Simulation summary

## YMn6Ga2Sn4 in P6/mmm, no. 191
GGA-PBEsol results
unit cell dimension a: 5.274 Å
c lattice constant: 8.652 Å

## AgSn2As3 in Cc, no. 9, Al dopant on a Sn site (Al_Sn) (site 2 of 2), substitution level 1/12
r²SCAN results
unit cell dimension a: 7.357 Å
unit cell dimension b: 12.87 Å
c lattice constant: 7.322 Å
average of the 4 shortest interatomic distances from the doping site: 2.481 Å
ΔV_atom/V_atom: -1.509 %

## ZrTi4NbN6 in P2/m, no. 10
r²SCAN results
unit cell dimension a: 4.342 Å
unit cell dimension b: 4.343 Å
c lattice constant: 6.867 Å

## MgPb3Se2Te2 in R3m, no. 160
r²SCAN results
unit cell dimension a: 4.372 Å
c lattice constant: 43.39 Å

## Ni3Si in Pm-3m, Cu substituting for Ni, 1 in 24
r²SCAN results
unit cell dimension a: 3.469 Å
average of the 12 shortest interatomic distances from the doping site: 2.466 Å
ΔV_atom/V_atom: 0.373 %

## Mg2CoAl3 in P63/mmc, no. 194
r²SCAN results
unit cell dimension a: 5.226 Å
c lattice constant: 8.114 Å

## Cd2HgTe3 in P3m1, In substituting for Cd (site 4 of 4), 1 in 12
r²SCAN results
unit cell dimension a: 4.673 Å
c lattice constant: 22.65 Å
average of the 4 shortest interatomic distances from the doping site: 2.893 Å
ΔV_atom/V_atom: 1.055 %

## wurtzite indium(III) phosphide, Ni dopant on an In site (Ni_In), substitution level 1/18
r²SCAN results
unit cell dimension a: 4.136 Å
c lattice constant: 6.786 Å
average of the 4 shortest interatomic distances from the doping site: 2.281 Å
ΔV_atom/V_atom: -2.241 %